Task: estimate the rev-vdW-DF2 result for Cu(hfac)(vtms) adsorbed on Al-terminated θ-CuAl2(001) (hfac: hexafluoroacetylacetonate, vtms: vinyltrimethylsilane, SiC5H12).
Answer: ΔZPVE on adsorption -0.05 eV, net Bader charge of the adsorbate -2.38 e, change in work function due to adsorption of one adsorbate per 1.83 nm² 0.18 eV and top harmonic vibrational frequency of the adsorbed species 3091 cm⁻¹

Q: What does rev-vdW-DF2 give for CH$_{2}$CHCHCH$_{2}$/Mo(110)?
A: The ΔZPVE on adsorption is -0.1 eV, the net Bader charge of the adsorbate is -1.16 e, the change in work function due to adsorption of one adsorbate per 1.12 nm² is -0.56 eV and the top harmonic vibrational frequency of the adsorbed species is 3065 cm⁻¹.

Task: estimate the rev-vdW-DF2 result for Rh(CH$_{2}$CHCH$_{2}$)(CO)$_{2}$ adsorbed on the Al/Rh-terminated RhAl(110) surface.
Answer: ΔZPVE on adsorption 0.01 eV, net Bader charge of the adsorbate -0.63 e, change in work function due to adsorption of one adsorbate per 1.01 nm² -0.42 eV and top harmonic vibrational frequency of the adsorbed species 3118 cm⁻¹

Task: estimate the rev-vdW-DF2 result for PtF6 adsorbed on Si-terminated PtSi(011) (axes b < a < c) (remark: some starts fell apart, so it may be short-lived).
Answer: ΔZPVE on adsorption 0.01 eV, net Bader charge of the adsorbate -1.89 e, change in work function due to adsorption of one adsorbate per 1.58 nm² 1.29 eV and top harmonic vibrational frequency of the adsorbed species 605 cm⁻¹

Task: estimate the rev-vdW-DF2 result for WOF2 adsorbed on Si-terminated tetragonal WSi2(112) (remark: some starts fell apart, so it may be short-lived).
Answer: ΔZPVE on adsorption 0.03 eV, net Bader charge of the adsorbate -1.13 e, change in work function due to adsorption of one adsorbate per 1.24 nm² 0.65 eV and top harmonic vibrational frequency of the adsorbed species 628 cm⁻¹

Q: What does rev-vdW-DF2 give for atomic F adsorbate/NiAl(110) (mixed Al/Ni termination)?
A: The ΔZPVE on adsorption is 0.04 eV, the net Bader charge of the adsorbate is -0.88 e, the change in work function due to adsorption of one adsorbate per 0.94 nm² is 0.50 eV and the top harmonic vibrational frequency of the adsorbed species is 555 cm⁻¹.

Task: estimate the rev-vdW-DF2 result for HI adsorbed on the N-terminated (10$\bar{1}$1) surface of ε-TaN (remark: some starts fell apart, so it may be short-lived).
Answer: ΔZPVE on adsorption 0.02 eV, net Bader charge of the adsorbate -0.18 e, change in work function due to adsorption of one adsorbate per 1.12 nm² -0.26 eV and top harmonic vibrational frequency of the adsorbed species 1461 cm⁻¹

Task: estimate the rev-vdW-DF2 result for NbBr$_{3}$ on Si-terminated NbSi$_{2}$(10$\bar{1}$2) (remark: the surface itself rearranges).
Answer: ΔZPVE on adsorption 0.03 eV, net Bader charge of the adsorbate -0.28 e, change in work function due to adsorption of one adsorbate per 1.53 nm² 0.26 eV and top harmonic vibrational frequency of the adsorbed species 258 cm⁻¹

Task: estimate the rev-vdW-DF2 result for CH3CCH adsorbed on Si-terminated NiSi2(111).
Answer: ΔZPVE on adsorption 0.08 eV, net Bader charge of the adsorbate -1.38 e, change in work function due to adsorption of one adsorbate per 1.15 nm² -0.38 eV and top harmonic vibrational frequency of the adsorbed species 2995 cm⁻¹

Q: What does rev-vdW-DF2 give for cyclo[CH2CH2CH2CH2CH2CH2] adsorbed on Al-terminated γ-TiAl(110)?
A: The ΔZPVE on adsorption is 0 eV, the net Bader charge of the adsorbate is -0.09 e, the change in work function due to adsorption of one adsorbate per 1.37 nm² is -0.10 eV and the top harmonic vibrational frequency of the adsorbed species is 2955 cm⁻¹.

Q: What does rev-vdW-DF2 give for SiF4 adsorbed on Si-terminated ZrSi2(021) (axes c < a < b)?
A: The ΔZPVE on adsorption is 0.01 eV, the net Bader charge of the adsorbate is -0.08 e, the change in work function due to adsorption of one adsorbate per 0.92 nm² is 0.02 eV and the top harmonic vibrational frequency of the adsorbed species is 980 cm⁻¹.

Q: What does rev-vdW-DF2 give for CF$_{3}$CHO/Rh(111)?
A: The ΔZPVE on adsorption is 0.03 eV, the net Bader charge of the adsorbate is -0.59 e, the change in work function due to adsorption of one adsorbate per 1.01 nm² is 0.23 eV and the top harmonic vibrational frequency of the adsorbed species is 2905 cm⁻¹.